Simulation summary

| Formula | Space group | System | Functional | Calculated energy band gap [eV] | lab value |
|---|---|---|---|---|---|
| Ta2Mo2S7Se | P3m1 | - | HSE12 | 0.0 | - |
| CsMg2Zn2As3 | Pmmm | - | MN12-L | 1.0 | - |
| Sn3Ge4C | P3m1 | at 6 GPa | HISS | 0.0 | - |
| AlInO2Cl2 | Pmm2 | - | HSE06+D3 | 4.9 | - |
| In4AsSb3 | Pmm2 | -1% biaxial strain in the (001) plane | HSE06 | 0.2 | - |
| Ca2SnO4 (calcium orthostannate) | Pbam | at 12 GPa | LDA | 3.1 | Ca2SnO4 (Pbam) at ambient pressure: band gap = 5.05 eV |
| Au2SbTe | Cm | - | HSE06 | 0.0 | - |
| Mg3GeS4 | I-42m | - | r²SCAN | 1.5 | - |
| NaYW2O8 | I-4 | - | HSE06 | 5.5 | - |
| AgGaSe2 (AGSe) | P-4m2 | - | GW (G0W0@HSE06) | 1.3 | AgGaSe2 (I-42d): band gap = 1.83 eV |
| Sn3PtS6Se2 | P3m1 | - | vdW-DF-cx | 0.3 | - |
| Li2GaBSe4 | I-4 | on the lattice of Li2GaBS4 | optB86b-vdW | 2.0 | - |